Calculated properties

HHfO in P4̄m2, tetragonal, (102) surface
functional: r²SCAN
surface energy σ: 1.52 J m-2